- Au2Ta3 (I4/mmm): vdW-DF3-opt1 density of states within about 0.4 eV of the Fermi level 0.598 states/eV per atom